Computed values

According to PBEsol, Cd4RhCu (I422) has an elastic stiffness coefficient c33 of 90.87 GPa, an elastic stiffness coefficient c44 of 36.79 GPa and a Voigt-Reuss-Hill Poisson ratio ν_VRH of 0.312.
At the HSE06 level, intermetallic Ti2RhNi (P4/mmm) shows a calculated energy band gap of 0.00 eV.
According to PET-OMAD-S (machine-learned potential), Ti2MoAl (P42/mmc) has an elastic stiffness coefficient c44 of 49.33 GPa, a Voigt-Reuss-Hill Poisson ratio ν_VRH of 0.311, a longitudinal acoustic velocity (polycrystalline average) of 6.125 km/s, an aggregate shear-wave velocity VS of 3.205 km/s and an elastic-constant Debye temperature TD of 428.2 K.
According to MACE-MPA-0 (machine-learned potential), intermetallic Mo6IrCu (Pm-3) (remark: without LO-TO splitting) has a maximum zone-center phonon frequency (no LO-TO splitting) of 176 cm⁻¹.
According to HSE06, Cd5HgS4Te2 (P3m1) has a calculated smallest direct gap of 0.427 eV.
At the PBEsol level, BaAu2Sn2 (I4/mmm) shows a DOS near EF (about ±0.2 eV) of 0.454 states/eV per atom.
At the PBEsol level, AgCuZnSiS4 (I-4) shows an electron effective mass m* of 0.19 m0.
According to SevenNet-0 (machine-learned potential), LiSrCuF6 (lithium strontium copper fluoride) (P312) has a bulk modulus K of 54 GPa.
According to r2SCAN, Ba4As2HBr (R-3m) has an a of 4.757 Å, a unit-cell edge length c of 43.50 Å, a ρ of 4.559 g/cm³, an average nearest-neighbor distance of 3.251 Å, a shortest center-to-vertex distance in the Br coordination polyhedron of 3.540 Å and a largest Br–ligand distance in the first coordination shell of 3.540 Å.
According to PBEsol, intermetallic NiCu5Sn2 (Amm2) (lattice fixed to that of AgCu5Sn2) has an e-ph coupling constant of 0.472 and an electronic mean free path at T = 300 K of 6.558 nm.
According to PBEsol, BaSrSn (F-43m) has a calculated energy band gap of 0.24 eV.
At the r2SCAN level, CuY2S3 (copper yttrium sulfide) (P-3m1) shows a calculated energy band gap of 0.00 eV.
According to PET-OMat-S (machine-learned potential), intermetallic AuCu2Sn (P3m1) has a frequency of the lowest Γ-point optical mode (negative values denote imaginary frequencies) of 40.25 cm⁻¹.
According to HSE06, intermetallic CaCu2In (P4/mmm) has a calculated energy band gap of 0.00 eV.
According to MACE-MPA-0 (machine-learned potential), intermetallic Ti2W7 (P-3m1) (remark: without LO-TO splitting) has a maximum zone-center phonon frequency (no LO-TO splitting) of 288 cm⁻¹.
At the r2SCAN+D3(BJ) level, InGaPSb (P3m1) shows a mean atomic volume of 26.8 Å3/atom.
At the r2SCAN+SOC level, intermetallic Cd7Sn (Fm-3m) shows a heat of formation of 0.06 eV atom⁻¹.
At the r2SCAN level, LiLuTe2 (lithium lutetium telluride) (P3m1) shows an orientationally averaged effective hole mass (harmonic average) of 0.345 m0.
According to rVV10, Ti2PtS2Se4 (P3m1) (lattice fixed to that of Sn2PtS2Se4) has a calculated energy band gap of 0.00 eV.
According to PBEsol, Ti2VCN2 (Imm2) has a mean atomic volume of 9.2 Å3/atom.
According to HSE06, Ti6HfAl (P-6m2) (+1% biaxial strain in the (0001) plane) has a frequency of the lowest Γ-point optical mode (negative values denote imaginary frequencies) of -66.66 cm⁻¹.
According to PET-OMat-S+D3(BJ) (machine-learned potential), LiSbTe2 (P4mm) has a mean atomic volume of 27.6 Å3/atom.
At the AM05 level, K4Se3S (P3m1) shows a mean atomic volume of 33.6 Å3/atom.
According to PET-OMAD-S (machine-learned potential), MgHg3S2Te2 (R3m) has a frequency of the lowest Γ-point optical mode (negative values denote imaginary frequencies) of 16.66 cm⁻¹.
At the PBEsol level, RbCdInBr6 (rubidium cadmium indium bromide) (P312) shows a mean atomic volume of 36.1 Å3/atom.
According to r2SCAN, magnesium germanide (P4/nmm) has a DOS near EF (about ±0.2 eV) of 0.245 states/eV per atom, a ħω_p (directional average) of 4.046 eV, a Drude ħω_p (ab-plane component) of 4.511 eV, a ħω_p,c of 2.900 eV, a ρ0λ averaged over transport directions of 21.95 10⁻¹⁶ Ω m² and a resistivity–mean free path product in the basal plane of 18.01 10⁻¹⁶ Ω m².
At the rev-vdW-DF2 level, intermetallic Sr4CoAu (P4/mmm) shows a heat of formation of -0.07 eV atom⁻¹.
According to HSE12s, Ta2VN3 (tantalum vanadium nitride) (Ima2) has a DOS near EF (about ±0.4 eV) of 0.152 states/eV per atom.
At the r2SCAN+SOC level, intermetallic VMoIrAu (Pmmm) shows a mean atomic volume of 14.8 Å3/atom.
According to SevenNet-l3i5 (machine-learned potential), YAgSe2 (yttrium silver selenide) (C2/m) (-1% biaxial strain parallel to (010)) has a mean atomic volume of 26.0 Å3/atom.
At the r2SCAN+rVV10 level, 1T-tin disulfide shows a mean atomic volume of 23.0 Å3/atom.
According to WC, intermetallic WRu2Ag (Ama2) has a DOS near EF (about ±0.2 eV) of 0.806 states/eV per atom.